Calculations on an ordered monolayer of the phosphonic acid C11H25O3P (R-PO(OH)2 → RPO3H* + ½ H2, R = undecyl) on pristine Ni(111) (1-molecule cell, 4.81 molecules/nm²) with rev-vdW-DF2 (remark: not checked against measurements; uncertain by about 0.2 μB) yield a spin moment change Δms of the FM slab on coating of 0.2 μB per molecule.